| Compound | Space group | Method | Remark | Alloy formation enthalpy from the Pmmm parent compounds ZrAuGaSn and ZrCuGaSn [meV atom⁻¹] |
|---|---|---|---|---|
| Zr3Cu2AuGa3Sn3 | P-1 | DFT (LDA) | doubtful: it includes the strain energy of another functional's geometry | 5.858 |